{"compound": "Cu2MnHfS4", "space_group": "I-42m", "method": "hybrid DFT (HSE06)", "remark": "doubtful", "hole mass (harmonic mean over directions) [m_e]": 1.460}